Compound	System	Method	Remark	Solute segregation energy to the lowest-energy site from a substitutional site in bulk Rh (negative if bound) [eV]
Cl segregated at the Σ5 (210)[001] symmetric tilt grain boundary in fcc Rh	areal solute density 1/0.81 nm⁻²	RPBE	the same calculation in r2SCAN missed its lab check	-1.45